Within HSE06 on r²SCAN geometries, an O atom (bonded to 3 Ga and 1 Zn; 3.53 Å from the defect) at interstitial H (charge -1; as a hydroxyl; nearest metals Zn at 2.4 Å, Zn at 2.4 Å, Zn at 2.5 Å, Zn at 2.6 Å and Ga at 2.7 Å) in amorphous Ga-Zn oxide (Ga:Zn = 1:1) (remark: such values missed their lab check; a learned potential made the glass; metals trap two of the electrons; includes a lasting rearrangement of the glass) is found to have a quadrupole coupling C_Q of ¹⁷O of 2.39 MHz. Within LAK on r²SCAN geometries, an O atom (bonded to 1 In and 2 Ga at 1.84 to 2.14 Å) (the lower in coupling of 2 such) in a-InGaO (In:Ga = 1:5) (sample 3, generated by quenching, no defect introduced) (remark: such values missed their lab check; a learned potential made the glass) is found to have a quadrupole coupling C_Q of ¹⁷O of 4.25 MHz. Within DFT-r2SCAN, an O atom (bonded to 2 In and 1 Ga; 2.92 Å from the defect) at an O vacancy holding one H (charge +1; as H on metal; the missing O was bonded to 2 In, 1 Ga and 1 Zn; nearest metals Ga at 1.6 Å, Zn at 2.1 Å, In at 2.4 Å, In at 2.5 Å and Ga at 3.2 Å) in amorphous 4:1:1 indium-gallium-zinc oxide (remark: such values missed their lab check; a learned potential made the glass) is found to have a quadrupole coupling C_Q of ¹⁷O of 5.23 MHz and a field-gradient asymmetry η of 0.06. Within LAK on r²SCAN geometries, an O atom (bonded to 4 Zn at 1.91 to 1.98 Å) in amorphous In-Ga-Zn oxide (In:Ga:Zn = 1:3:6) (defect-free, quenched sample 8) (remark: such values missed their lab check; a learned potential made the glass) is found to have a quadrupole coupling C_Q of ¹⁷O of 1.33 MHz. An O atom (bonded to 4 In at 2.08 to 2.25 Å) in amorphous In-Ga oxide (In:Ga = 3:1) (defect-free, quenched sample 5) was studied in LAK on r²SCAN geometries (remark: such values missed their lab check; a learned potential made the glass; the sign means little, as η is near 1), where its quadrupole coupling C_Q of ¹⁷O equals 2.15 MHz. Within LAK on r²SCAN geometries, an O atom (bonded to 3 Ga; 2.09 Å from the defect) at an O vacancy (charge +2; the missing O was bonded to 3 Ga; nearest metals Ga at 1.4 Å, Ga at 2.0 Å, Ga at 2.3 Å, Ga at 2.7 Å and Ga at 3.3 Å) in amorphous Ga₂O₃ (a-Ga₂O₃) (remark: such values missed their lab check; a learned potential made the glass) is found to have a quadrupole coupling C_Q of ¹⁷O of 5.46 MHz. An O atom (bonded to 2 In, 1 Ga and 1 Zn; to 2 In, 1 Ga and 2 Zn without the defect; 3.17 Å from the defect) at interstitial H (charge -1; as a hydroxyl; nearest metals Zn at 2.5 Å, Ga at 2.7 Å, Zn at 2.7 Å, In at 2.9 Å and In at 2.9 Å) in amorphous In-Ga-Zn oxide (In:Ga:Zn = 2:1:3) was studied in HSE06 on r²SCAN geometries (remark: such values missed their lab check; a learned potential made the glass; it may ionize in a larger cell; metals trap two of the electrons, and in HSE06 such forms are almost never as stable as charge +1; includes a lasting rearrangement of the glass), where its quadrupole coupling C_Q of ¹⁷O equals -1.21 MHz. Within DFT-r2SCAN, an O atom (bonded to 2 In and 2 Zn; 3.64 Å from the defect) at an O vacancy (charge +2; the missing O was bonded to 2 In and 2 Zn; nearest metals In at 2.2 Å, Zn at 2.2 Å, In at 2.3 Å, Zn at 2.8 Å and Zn at 3.4 Å) in a-InZnO (In:Zn = 1:2) (remark: such values missed their lab check; a learned potential made the glass) is found to have a quadrupole coupling C_Q of ¹⁷O of 2.18 MHz and a field-gradient asymmetry η of 0.70. An O atom (bonded to 1 In and 2 Ga; 2.65 Å from the defect) at interstitial H (charge -1; as a hydroxyl; nearest metals Zn at 2.6 Å, Ga at 2.7 Å, In at 2.7 Å, In at 2.7 Å and Zn at 3.1 Å) in amorphous In-Ga-Zn oxide (In:Ga:Zn = 2:1:1) was studied in HSE06 on r²SCAN geometries (remark: such values missed their lab check; a learned potential made the glass; it may ionize in a larger cell; metals trap two of the electrons, and in HSE06 such forms are almost never as stable as charge +1), where its quadrupole coupling C_Q of ¹⁷O equals 6.01 MHz. An O atom (bonded to 2 In and 1 Zn; 2.66 Å from the defect) at an O vacancy holding two H (charge 0; as two H on metals; the missing O was bonded to 3 In; nearest metals In at 2.0 Å, In at 2.3 Å, In at 2.5 Å, Zn at 2.9 Å and In at 3.4 Å) in a-InZnO (In:Zn = 5:1) was studied in HSE06 on r²SCAN geometries (remark: such values missed their lab check; a learned potential made the glass), where its quadrupole coupling C_Q of ¹⁷O equals 5.14 MHz. Within LAK on r²SCAN geometries, an O atom (bonded to 2 Ga and 2 Zn; 3.10 Å from the defect) at an O vacancy (charge 0; the missing O was bonded to 2 In and 1 Ga; nearest metals In at 1.4 Å, In at 2.3 Å, Ga at 2.4 Å, In at 3.1 Å and Zn at 3.2 Å) in InGaZnO₄ quenched into the amorphous state at 3 K ps⁻¹ (remark: such values missed their lab check; a learned potential made the glass) is found to have a quadrupole coupling C_Q of ¹⁷O of 2.55 MHz. An O atom (bonded to 2 Ga and 1 Zn; 3.13 Å from the defect) at interstitial H (charge -1; as a hydroxyl; nearest metals Zn at 2.3 Å, Ga at 2.5 Å, In at 2.7 Å, In at 3.0 Å and Ga at 3.1 Å) in amorphous 2:3:1 indium-gallium-zinc oxide was studied in HSE06 on r²SCAN geometries (remark: such values missed their lab check; a learned potential made the glass; it may ionize in a larger cell; metals trap two of the electrons, and in HSE06 such forms are almost never as stable as charge +1; includes a lasting rearrangement of the glass), where its quadrupole coupling C_Q of ¹⁷O equals 5.76 MHz.